| Formula | Symmetry | System | Theory | Remark | Result |
|---|---|---|---|---|---|
| a single W adatom at an A step (with a square microfacet) of Re(0001) | - | - | transition-state theory on PBEsol with r²SCAN+rVV10's prefactor | the same calculation in r2SCAN+rVV10 missed its lab check on barriers | rate per path of descending the step by a hop (25 °C) 5.6e-13 s⁻¹; rate per path of descending the step by a hop (100 °C) 5.3e-08 s⁻¹; rate per path of descending the step by a hop (250 °C) 0.024 s⁻¹; rate per path of descending the step by a hop (400 °C) 34 s⁻¹ |
| aqueous oxidation of the Si-Si bond of SiH(OSiH3)2-SiH3 (a cluster model of silicon's native oxide) by H2SO5 | - | 3 further explicit waters, etchant at 1 mol/L, its parts already together, one-step oxidation | ωB97M-V/SMD//B3LYP-D4 | this method missed its lab check | Gibbs energy barrier at 25 °C (largest rise from the reactants or any minimum reached first) 96.5 kJ/mol; log10 of the Eyring rate per bond in s⁻¹ (25 °C, 1 mol/L of preassociated etchant) -4.1 |
| MgZnO2 | Pmc21 | interstitial lithium (Li_{i}), an ordered alloy, with the pure elements as reservoirs | rev-vdW-DF2 with HSE06 band edges | a lower state may be missing; not checked against measurements | formation energy with Fermi level in mid gap -1.39 eV; most stable charge with Fermi level in mid gap 1 e |
| CH3 on C6H6/Mo(321) at a precoverage of 1.2 C6H6/nm² | - | 1.67 nm² cell | rev-vdW-DF2 | this method missed its lab check on clean surfaces; the clean surface's cell may differ in width | change in adsorption energy from the clean surface (positive if weaker) 0.04 eV |